Q: What does r2SCAN+rVV10 give for rhombohedral BrClHLa (R3m, rhombohedral)?
A: The ⟨V_Bader⟩(La) is 19.9 Å3, the ⟨V_Bader⟩(H) is 8.4 Å3, the ⟨V_Bader⟩(Br) is 36.0 Å3 and the ⟨V_Bader⟩(Cl) is 31.0 Å3.

Q: What does r²SCAN give for tetragonal Ag4Mg3 (I4/mmm, tetragonal)?
A: The ⟨V_Bader⟩(Mg) is 7.4 Å3 and the ⟨V_Bader⟩(Ag) is 26.4 Å3.

Q: What does r2SCAN+rVV10 give for Rb3Sr2UTe6 (C2/m)?
A: The ⟨V_Bader⟩(Rb) is 30.5 Å3, the ⟨V_Bader⟩(Sr) is 20.8 Å3, the ⟨V_Bader⟩(U) is 22.2 Å3 and the ⟨V_Bader⟩(Te) is 53.8 Å3.

Task: estimate the r²SCAN result for rhombohedral Al2BaCa2Ga2 (R-3m, rhombohedral).
Answer: ⟨V_Bader⟩(Ba) 31.2 Å3, ⟨V_Bader⟩(Ca) 16.5 Å3, ⟨V_Bader⟩(Ga) 38.5 Å3 and ⟨V_Bader⟩(Al) 24.7 Å3

Task: estimate the r²SCAN result for Ce2O(PO4)2 (Cmce).
Answer: ⟨V_Bader⟩(Ce) 15.8 Å3, ⟨V_Bader⟩(P) 2.9 Å3 and ⟨V_Bader⟩(O) 17.1 Å3

Task: estimate the r2SCAN+U result for Pb8MnFe2F24 (P21/c).
Answer: ⟨V_Bader⟩(Pb) 20.6 Å3, ⟨V_Bader⟩(Mn) 9.6 Å3, ⟨V_Bader⟩(Fe) 7.3 Å3 and ⟨V_Bader⟩(F) 13.6 Å3

Task: estimate the r²SCAN result for orthorhombic Cu5Ga2Pd (Pbam, orthorhombic).
Answer: ⟨V_Bader⟩(Pd) 16.2 Å3, ⟨V_Bader⟩(Cu) 11.9 Å3 and ⟨V_Bader⟩(Ga) 12.6 Å3

Q: What does r2SCAN+rVV10 give for monoclinic HfScTe4 (P2/m, monoclinic)?
A: The ⟨V_Bader⟩(Sc) is 11.5 Å3, the ⟨V_Bader⟩(Hf) is 14.8 Å3 and the ⟨V_Bader⟩(Te) is 39.0 Å3.

Task: estimate the r²SCAN result for Ca4Ga2Sn5 (P2/m).
Answer: ⟨V_Bader⟩(Ca) 14.6 Å3, ⟨V_Bader⟩(Ga) 26.2 Å3 and ⟨V_Bader⟩(Sn) 34.3 Å3

Q: What does r2SCAN+U+rVV10 give for monoclinic Cl8Mn2Rb3 (C2/m, monoclinic)?
A: The ⟨V_Bader⟩(Rb) is 28.5 Å3, the ⟨V_Bader⟩(Mn) is 12.7 Å3 and the ⟨V_Bader⟩(Cl) is 34.4 Å3.

Q: What does r²SCAN give for tetragonal Pd7Sn2Y (I4/mmm, tetragonal)?
A: The ⟨V_Bader⟩(Y) is 13.2 Å3, the ⟨V_Bader⟩(Pd) is 19.4 Å3 and the ⟨V_Bader⟩(Sn) is 17.3 Å3.

Task: estimate the r2SCAN+U result for monoclinic Fe5Li7O12 (C2, monoclinic).
Answer: ⟨V_Bader⟩(Li) 2.8 Å3, ⟨V_Bader⟩(Fe) 7.2 Å3 and ⟨V_Bader⟩(O) 12.7 Å3

Q: What does r²SCAN give for tetragonal Al4IrSi2Y (P4/mmm, tetragonal)?
A: The ⟨V_Bader⟩(Y) is 16.6 Å3, the ⟨V_Bader⟩(Ir) is 40.3 Å3, the ⟨V_Bader⟩(Al) is 7.0 Å3 and the ⟨V_Bader⟩(Si) is 28.2 Å3.

Task: estimate the r2SCAN+rVV10 result for monoclinic As2Ba6PS (P2_1/c, monoclinic).
Answer: ⟨V_Bader⟩(Ba) 33.9 Å3, ⟨V_Bader⟩(As) 51.8 Å3, ⟨V_Bader⟩(P) 41.4 Å3 and ⟨V_Bader⟩(S) 36.1 Å3

Q: What does r²SCAN give for orthorhombic H8Mg2Na2Ru (Pbam, orthorhombic)?
A: The ⟨V_Bader⟩(Na) is 9.3 Å3, the ⟨V_Bader⟩(Mg) is 5.9 Å3, the ⟨V_Bader⟩(Ru) is 18.3 Å3 and the ⟨V_Bader⟩(H) is 10.9 Å3.

Task: estimate the r²SCAN result for monoclinic C2Cs2KO6 (C2/m, monoclinic).
Answer: ⟨V_Bader⟩(Cs) 35.0 Å3, ⟨V_Bader⟩(K) 19.3 Å3, ⟨V_Bader⟩(C) 3.1 Å3 and ⟨V_Bader⟩(O) 17.4 Å3

Task: estimate the r2SCAN+rVV10 result for tetragonal Br2CdCs2F2 (I4/mmm, tetragonal).
Answer: ⟨V_Bader⟩(Cs) 33.2 Å3, ⟨V_Bader⟩(Cd) 15.9 Å3, ⟨V_Bader⟩(Br) 39.1 Å3 and ⟨V_Bader⟩(F) 15.2 Å3

Q: What does r²SCAN give for monoclinic Hf2N6Sc3Zr (C2/m, monoclinic)?
A: The ⟨V_Bader⟩(Sc) is 8.9 Å3, the ⟨V_Bader⟩(Hf) is 10.8 Å3, the ⟨V_Bader⟩(Zr) is 11.2 Å3 and the ⟨V_Bader⟩(N) is 13.2 Å3.

Task: estimate the r²SCAN result for orthorhombic CrLaSi (Pnma, orthorhombic).
Answer: ⟨V_Bader⟩(La) 22.9 Å3, ⟨V_Bader⟩(Cr) 16.4 Å3 and ⟨V_Bader⟩(Si) 26.6 Å3

Q: What does r²SCAN give for rhombohedral CeN4Zr2 (R-3m, rhombohedral)?
A: The ⟨V_Bader⟩(Ce) is 15.9 Å3, the ⟨V_Bader⟩(Zr) is 11.2 Å3 and the ⟨V_Bader⟩(N) is 13.5 Å3.

Q: What does r²SCAN give for rhombohedral Fe3MgRh4 (R-3m, rhombohedral)?
A: The ⟨V_Bader⟩(Mg) is 4.8 Å3, the ⟨V_Bader⟩(Fe) is 10.6 Å3 and the ⟨V_Bader⟩(Rh) is 18.2 Å3.

Q: What does r2SCAN+rVV10 give for CaLaBi (I4/mmm)?
A: The ⟨V_Bader⟩(Ca) is 16.5 Å3, the ⟨V_Bader⟩(La) is 30.1 Å3 and the ⟨V_Bader⟩(Bi) is 51.6 Å3.

Q: What does r²SCAN give for tetragonal GaLa5Sn2 (I4/mcm, tetragonal)?
A: The ⟨V_Bader⟩(La) is 28.1 Å3, the ⟨V_Bader⟩(Ga) is 32.1 Å3 and the ⟨V_Bader⟩(Sn) is 44.0 Å3.

Q: What does r2SCAN+rVV10 give for monoclinic AlInSe2Te2Zn (C2, monoclinic)?
A: The ⟨V_Bader⟩(Zn) is 16.1 Å3, the ⟨V_Bader⟩(In) is 22.2 Å3, the ⟨V_Bader⟩(Al) is 7.4 Å3, the ⟨V_Bader⟩(Te) is 41.6 Å3 and the ⟨V_Bader⟩(Se) is 35.7 Å3.